{"formula": "clean Ru(0001) surface", "case": "H2O adsorbed on a full inhibitor layer of CF3COOH (bound by CF3COOH → C2O2F3* + ½ H2; 6.3 per nm²), at a gas pressure of 10 Pa, in a 1.57 nm² simulation cell", "xc": "transition-state theory on rev-vdW-DF2//r2SCAN+rVV10", "remark": "r2SCAN+rVV10 missed its lab check on layers' densities and losses", "log10 θ_eq of the intact molecule at 250 °C, neglecting reactions": -3.3}
{"formula": "amorphous MoO3 with 4.1 OH per nm² (a model of molybdenum's native oxide)", "case": "reaction Ru(tmm)(CO)3 → Ru(tmm)(CO)2* + CO (Ru(tmm)(CO)3 = tricarbonyl(trimethylenemethane)ruthenium) at a full inhibitor layer of (dimethylamino)trimethylsilane (bound by SiMe3(NMe2) + H* → SiC3H9* + C2H7N; 2.7 per nm²), less one molecule per cell,, 1.46 nm² cell", "xc": "r2SCAN+rVV10", "remark": "not checked against measurements; from a constrained structure, not a true saddle; one patch of a glass that a learned potential made", "E_TS(inhibited) − E_TS(uninhibited), each at its best site [eV]": 0.26}
{"formula": "pristine (100) surface of TiN", "case": "Mo(CO)6 adsorbed on a full inhibitor layer of methanesulfonic acid (bound by MeSO3H → CH3SO3* + ½ H2; 5.6 per nm²), less one molecule per cell,, 1.78 nm² supercell", "xc": "transition-state theory on rev-vdW-DF2//r2SCAN+rVV10", "remark": "not checked against measurements; with estimated vibrations", "Arrhenius E_des for intact molecular desorption at 250 °C [eV]": 0.56, "log10 of the molecular desorption rate constant in s⁻¹ at 150 °C": 9.8, "log10 of the molecular desorption rate constant in s⁻¹ at 250 °C": 11.1, "log10 of the molecular desorption rate constant in s⁻¹ at 350 °C": 11.9}
{"formula": "distorted cubic TaN(100), bare", "case": "reaction Ru(acac)3 → Ru(acac)2* + acac* (Ru(acac)3 = tris(acetylacetonato)ruthenium), at a gas pressure of 10 Pa, in a 1.54 nm² simulation cell", "xc": "transition-state theory on rev-vdW-DF2//r2SCAN+rVV10", "remark": "this method missed its lab check on sticking probabilities; crowded by its periodic images; from a constrained structure, not a true saddle; its electronic state is in doubt; the adsorbed molecule has a nearly broken bond; the ideal slab's distortion is peculiar to this cell; with estimated vibrations", "Arrhenius activation energy at 250 °C, relative to the adsorbed state [eV]": 0.50, "common logarithm of the forward reaction rate coefficient (per second, from the adsorbed state) at 250 °C": 7.2}
{"formula": "clean Cu(111) surface", "case": "reaction CCTBA → Co2(CO)5(C6H10)* + CO* (CCTBA = dicobalt hexacarbonyl tert-butylacetylene) at a full inhibitor layer of aniline (bound by aniline → C6H6N* + ½ H2; 5.4 per nm²), less one molecule per cell,, at a gas pressure of 10 Pa, in a 1.48 nm² simulation cell", "xc": "transition-state theory on optB88-vdW//r2SCAN+rVV10", "remark": "not checked against measurements; a higher saddle may lie on the way; a product has no bond to the surface, and might desorb; a surface atom is drawn up, over an unknown barrier; an unconfirmed saddle; the product can fall back, so it assumes a further step that takes 1 s; with estimated vibrations", "log10 of the net rate per site in s⁻¹ at 150 °C, for this reaction in the absence of competing ones": -23.8, "log10 of the net rate per site in s⁻¹ at 250 °C, for this reaction in the absence of competing ones": -21.6, "log10 of the net rate per site in s⁻¹ at 350 °C, for this reaction in the absence of competing ones": -20.3}
{"formula": "non-crystalline HfO2 with an areal fluorine density of 6.7 atoms nm⁻²", "case": "reaction MoO2Cl2 → MoO2Cl* + Cl*, 1.19 nm² supercell", "xc": "r2SCAN+rVV10", "remark": "one patch of a glass that a learned potential made; the slab has a lower form", "net Bader charge of the reacting O atom at the TS [e]": -1.35, "net Bader charge of the reacting Hf atom at the TS [e]": 2.69, "net Bader charge of the reacting Mo atom at the TS [e]": 2.49, "net Bader charge of the reacting Cl atom at the TS [e]": -0.53}
{"formula": "bare Co(0001) versus amorphous SiO2 with 4.1 OH per nm²", "case": "initial uptake of tetraisopropoxohafnium with no inhibitor, precursor at 10 Pa", "xc": "transition-state theory on r2SCAN+rVV10 (no better than guessing on published processes)", "remark": "this method missed its lab check on sticking probabilities; first steps on ideal surfaces, not a film's selectivity; one patch of a glass that a learned potential made; the slab has a lower form; this approach missed its lab check on selectivity; uptake on Co(0001) may be too high", "log10 of the ratio of the uptake rate on Co(0001) to that on SiO2 at 150 °C": 0.0, "log10 of the ratio of the uptake rate on Co(0001) to that on SiO2 at 250 °C": 0.0, "log10 of the ratio of the uptake rate on Co(0001) to that on SiO2 at 350 °C": 0.0}
{"formula": "a-Ta2O5 with an OH site density of 4.7 sites/nm²", "case": "reaction Ru(cymene)(chd) → Ru(cymene)* + chd (Ru(cymene)(chd) = (1,3-cyclohexadiene)(p-cymene)ruthenium), at a gas pressure of 10 Pa, in a 1.27 nm² simulation cell", "xc": "transition-state theory on optB88-vdW//r2SCAN+rVV10", "remark": "r2SCAN+rVV10 missed its lab check on sticking probabilities; a lower path may exist; one patch of a glass that a learned potential made; the slab has a lower form; with estimated vibrations", "log10 of the net rate per site in s⁻¹ at 150 °C, for this reaction in the absence of competing ones": -20.6, "log10 of the net rate per site in s⁻¹ at 250 °C, for this reaction in the absence of competing ones": -14.4, "log10 of the net rate per site in s⁻¹ at 350 °C, for this reaction in the absence of competing ones": -12.0, "log10 of the net rate per site in s⁻¹ at 450 °C, for this reaction in the absence of competing ones": -10.4}
{"formula": "hydroxylated monoclinic ZrO2 (-111) surface with a bridging OH density of 4.5 nm⁻²", "case": "reaction Zr(NMe2)4 → Zr(NMe2)4* (between the inhibitors; Zr(NMe2)4 = tetrakis(dimethylamido)zirconium) at a full inhibitor layer of butanethiol (bound by BuSH + OH* → C4H9S* + H2O; 3.0 per nm²), less one molecule per cell,, at a gas pressure of 10 Pa, in a 1.33 nm² simulation cell", "xc": "transition-state theory on rev-vdW-DF2//r2SCAN+rVV10", "remark": "not checked against measurements; a lower path may exist; from a constrained structure, not a true saddle; the top may be a constrained point on the way into the layer; with estimated vibrations", "common logarithm of the forward reaction rate coefficient (per second, from the adsorbed state) at 250 °C": 7.2}
{"formula": "clean Ir(111) surface", "case": "reaction Ru(EtCp)2 → Ru(EtCp)* + EtCp* (Ru(EtCp)2 = bis(ethylcyclopentadienyl)ruthenium) at a full inhibitor layer of aniline (bound by aniline → aniline*; 1.3 per nm²), less one molecule per cell,, at a gas pressure of 10 Pa, in a 1.59 nm² simulation cell", "xc": "transition-state theory on r2SCAN+rVV10", "remark": "not checked against measurements; from a constrained structure, not a true saddle; with estimated vibrations", "log10 of the net rate per site in s⁻¹ at 150 °C, for this reaction in the absence of competing ones": 4.2, "log10 of the net rate per site in s⁻¹ at 250 °C, for this reaction in the absence of competing ones": 4.1, "log10 of the net rate per site in s⁻¹ at 350 °C, for this reaction in the absence of competing ones": 4.1}
{"formula": "a-SiO2 with an OH site density of 4.1 sites/nm²", "case": "trimethylgallium adsorbed on a full inhibitor layer of (dimethylamino)trimethylsilane (bound by SiMe3(NMe2) + H* → SiC3H9* + C2H7N; 2.8 per nm²), 1.45 nm² supercell", "xc": "transition-state theory on HSE06-D3(BJ)//r2SCAN+rVV10", "remark": "not checked against measurements; one patch of a glass that a learned potential made; the slab has a lower form; with estimated vibrations", "Arrhenius E_des for intact molecular desorption at 250 °C [eV]": 0.42, "log10 of the molecular desorption rate constant in s⁻¹ at 150 °C": 11.1, "log10 of the molecular desorption rate constant in s⁻¹ at 250 °C": 12.0, "log10 of the molecular desorption rate constant in s⁻¹ at 350 °C": 12.7}
{"formula": "Si(100)-(2×1), with one H on each dimer atom, carrying the product of Si-H* + Ru(C6H6)(chd) → Si-Ru(C6H6)(chd·H)*", "case": "reaction Ru(C6H6)(chd·H)* + H2 → RuH(C6H6)* + chd·H2, 1.18 nm² supercell", "xc": "r2SCAN+rVV10", "remark": "not checked against measurements; a higher saddle may lie on the way; a lower path may exist; the saddle covers only part of the step", "activation barrier relative to the adsorbed state [eV]": 0.94, "apparent activation energy relative to the separated reactants [eV]": 0.87}
{"formula": "Ru(0001) surface covered by disordered RuO2 with 3.8 OH/nm² (Ru native-oxide model)", "case": "reaction Mo(NMe2)4 → C8H23MoN4* + H* (by C-H scission; Mo(NMe2)4 = tetrakis(dimethylamido)molybdenum), at a gas pressure of 10 Pa, in a 1.57 nm² simulation cell", "xc": "transition-state theory on rev-vdW-DF2//r2SCAN+rVV10", "remark": "this method missed its lab check on sticking probabilities; a structure isn't fully relaxed; includes a change of the surface's moments; includes a rearrangement of the surface; its electronic state is in doubt; one patch of a glass that a learned potential made; the product can fall back, so it assumes a further step that takes 1 s; with estimated vibrations", "log10 of the net rate per site in s⁻¹ at 150 °C, for this reaction in the absence of competing ones": -5.6, "log10 of the net rate per site in s⁻¹ at 250 °C, for this reaction in the absence of competing ones": -4.5, "log10 of the net rate per site in s⁻¹ at 350 °C, for this reaction in the absence of competing ones": -3.8, "log10 of the net rate per site in s⁻¹ at 450 °C, for this reaction in the absence of competing ones": -3.3}
{"formula": "bare Cu(111) vs. β-Si3N4(0001), σ(OH) = 6.0 nm⁻², σ(NH) = 6.0 nm⁻²", "case": "initial uptake of dimethylbis(methylcyclopentadienyl)hafnium with no inhibitor, precursor gas at 10 Pa", "xc": "transition-state theory on optB88-vdW//r2SCAN+rVV10 (no better than guessing on published processes)", "remark": "r2SCAN+rVV10 missed its lab check on sticking probabilities; first steps on ideal surfaces, not a film's selectivity; the limits are for a further step that takes 1 s or no time; the slab has a lower form; this approach missed its lab check on selectivity; uptake on Cu(111) may be too high", "lower-bound log₁₀ uptake-rate ratio, Cu(111)/hydroxylated Si3N4, at 150 °C": -8.4, "lower-bound log₁₀ uptake-rate ratio, Cu(111)/hydroxylated Si3N4, at 250 °C": -6.6, "lower-bound log₁₀ uptake-rate ratio, Cu(111)/hydroxylated Si3N4, at 350 °C": -5.3, "upper-bound estimate of the decadic logarithm of the uptake-rate ratio of Cu(111) to hydroxylated Si3N4 at 150 °C": -4.9, "upper-bound estimate of the decadic logarithm of the uptake-rate ratio of Cu(111) to hydroxylated Si3N4 at 250 °C": -4.2, "upper-bound estimate of the decadic logarithm of the uptake-rate ratio of Cu(111) to hydroxylated Si3N4 at 350 °C": -3.6}
{"formula": "clean C54-TiSi2(001) surface", "case": "HfCl4 adsorbed on a full inhibitor layer of pyridine (bound by pyridine → C5H4N* + H*; 3.8 per nm²), less one molecule per cell,, 1.57 nm² supercell", "xc": "transition-state theory on r2SCAN+rVV10", "remark": "not checked against measurements; the slab has a lower form; with estimated vibrations", "Arrhenius E_des for intact molecular desorption at 250 °C [eV]": 1.83, "log10 of the molecular desorption rate constant in s⁻¹ at 150 °C": -4.2, "log10 of the molecular desorption rate constant in s⁻¹ at 250 °C": 0.0, "log10 of the molecular desorption rate constant in s⁻¹ at 350 °C": 2.8}
{"formula": "Cl-covered Si0.5Ge0.5(100)-(2×1) in which both atoms of every dimer carry one Cl each", "case": "reaction Cl* + SiH3Cl → H* + SiH2Cl2, 1.22 nm² supercell", "xc": "optB88-vdW//r2SCAN+rVV10", "remark": "not checked against measurements; one random arrangement of the alloy", "reaction energy from the separated reactants to the adsorbed products [eV]": -0.16, "reaction energy to the fully separated products, referenced to the separated reactants [eV]": -0.04, "E_des of the gaseous product [eV]": 0.12}
{"formula": "CpCo(CO)2-exposed amorphous Al2O3 (7.2 OH·nm⁻²) carrying O-Co(CO)2* from reaction with O-H*, with CpH released", "case": "reaction Co(CO)2* + H2 → CoH(CO)2* + H* (with that H on an atom that held the fragment), at a gas pressure of 10 Pa, in a 1.11 nm² simulation cell", "xc": "transition-state theory on r2SCAN+rVV10", "remark": "not checked against measurements; one patch of a glass that a learned potential made; the slab has a lower form; with estimated vibrations", "log10(A / s⁻¹) for the reaction from the adsorbed state at 250 °C": 10.8, "common logarithm of the forward reaction rate coefficient (per second, from the adsorbed state) at 250 °C": 2.7}
{"formula": "bare Ru(0001) compared with bare amorphous HfO2", "case": "initial uptake of tricarbonyl(trimethylenemethane)ruthenium with no inhibitor, precursor gas at 10 Pa", "xc": "transition-state theory on optB88-vdW//r2SCAN+rVV10 (no better than guessing on published processes)", "remark": "r2SCAN+rVV10 missed its lab check on sticking probabilities; first steps on ideal surfaces, not a film's selectivity; one patch of a glass that a learned potential made; the limits are for a further step that takes 1 s or no time; this approach missed its lab check on selectivity; uptake on Ru(0001) may be too high", "lower limit of log10 of the uptake rate on Ru(0001) over that on bare HfO2 at 150 °C": 0.0, "lower limit of log10 of the uptake rate on Ru(0001) over that on bare HfO2 at 250 °C": 0.0, "lower limit of log10 of the uptake rate on Ru(0001) over that on bare HfO2 at 350 °C": 0.3, "upper-bound log10 uptake-rate ratio, Ru(0001) to bare HfO2, at 150 °C": 5.8, "upper-bound log10 uptake-rate ratio, Ru(0001) to bare HfO2, at 250 °C": 6.9, "upper-bound log10 uptake-rate ratio, Ru(0001) to bare HfO2, at 350 °C": 6.6}
{"formula": "a-Si3N4 with 4.3 NH2/nm² and 4.3 NH/nm²", "case": "HfCl4 adsorbed on a full inhibitor layer of pinacolborane (bound by HBpin + H* → BC6H12O2* + H2; 1.7 per nm²), less one molecule per cell,, 1.16 nm² supercell", "xc": "rev-vdW-DF2//r2SCAN+rVV10", "remark": "not checked against measurements; one patch of a glass that a learned potential made; the slab has a lower form", "adsorption energy for molecular (undissociated) adsorption, negative if favourable [eV]": -1.79}
{"formula": "clean Rh(111) surface", "case": "bis(ethylcyclopentadienyl)ruthenium adsorbed on a full inhibitor layer of (dimethylamino)trimethylsilane (bound by SiMe3(NMe2) → SiC5H14N* + ½ H2; 2.0 per nm²), 0.99 nm² supercell", "xc": "transition-state theory on rev-vdW-DF2//r2SCAN+rVV10", "remark": "not checked against measurements; crowded by its periodic images; its electronic state is in doubt; r2SCAN+rVV10's magnetism here may be an artefact; with estimated vibrations", "Arrhenius E_des for intact molecular desorption at 250 °C [eV]": 0.85, "log10 of the molecular desorption rate constant in s⁻¹ at 150 °C": 8.1, "log10 of the molecular desorption rate constant in s⁻¹ at 250 °C": 10.1, "log10 of the molecular desorption rate constant in s⁻¹ at 350 °C": 11.4}
{"formula": "unpassivated (010)-oriented NiSi (Pnma axes, with b the smallest lattice constant)", "case": "bis(ethylcyclopentadienyl)ruthenium adsorbed on a full inhibitor layer of butanethiol (bound by BuSH → C4H9S* + H*; 4.4 per nm²), 1.13 nm² supercell", "xc": "transition-state theory on r2SCAN+rVV10", "remark": "not checked against measurements; the slab has a lower form; with estimated vibrations", "Arrhenius E_des for intact molecular desorption at 250 °C [eV]": 0.71, "log10 A (s⁻¹), molecular desorption, 250 °C": 18.2, "log10 of the molecular desorption rate constant in s⁻¹ at 150 °C": 9.7, "log10 of the molecular desorption rate constant in s⁻¹ at 250 °C": 11.4, "log10 of the molecular desorption rate constant in s⁻¹ at 350 °C": 12.5}
{"formula": "clean Mo(110) surface", "case": "reaction Al(iBu)3 → Al(iBu)2* + iBu* (Al(iBu)3 = triisobutylaluminium) at a full inhibitor layer of butanethiol (bound by BuSH → C4H9S* + ½ H2; 5.9 per nm²), 1.54 nm² supercell", "xc": "r2SCAN+rVV10", "remark": "not checked against measurements; a surface atom is drawn up, over an unknown barrier; from a constrained structure, not a true saddle; its electronic state is in doubt; the inhibitors move aside, over an unknown barrier", "apparent activation energy relative to the separated reactants [eV]": 7.72, "activation barrier relative to the adsorbed state [eV]": 8.42, "E_TS(inhibited) − E_TS(uninhibited), each at its best site [eV]": 10.64}
{"formula": "a-WO3 surface (4.1 OH nm⁻²) representing the native oxide of tungsten", "case": "reaction O-H* + Ru(chd)(CO)3 → O-Ru(CO)3(chd·H)* (Ru(chd)(CO)3 = tricarbonyl(1,3-cyclohexadiene)ruthenium), at a gas pressure of 10 Pa, in a 1.46 nm² simulation cell", "xc": "transition-state theory on HSE06-D3(BJ)//r2SCAN+rVV10", "remark": "r2SCAN+rVV10 missed its lab check on sticking probabilities; a higher saddle may lie on the way; one patch of a glass that a learned potential made", "Arrhenius activation energy at 250 °C, relative to the adsorbed state [eV]": 0.75, "common logarithm of the forward reaction rate coefficient (per second, from the adsorbed state) at 250 °C": 4.7, "base-10 logarithm of the reverse rate coefficient in s⁻¹ at 250 °C": 5.7, "log10 of the site-normalized forward reaction rate in s⁻¹ at 250 °C, treating the reaction as irreversible": -1.0}
{"formula": "clean W(110) surface", "case": "reaction [C6H5N]H* + HfCp(NMe2)3 → [C6H5N]Hf(C5H5)(NMe2)2* + HNMe2 (HfCp(NMe2)3 = (cyclopentadienyl)tris(dimethylamido)hafnium) at a full inhibitor layer of aniline (bound by aniline → C6H6N* + ½ H2; 2.7 per nm²), at a gas pressure of 10 Pa, in a 1.48 nm² simulation cell", "xc": "transition-state theory on rev-vdW-DF2//r2SCAN+rVV10", "remark": "not checked against measurements; with estimated vibrations", "common logarithm of the forward reaction rate coefficient (per second, from the adsorbed state) at 250 °C": -6.8}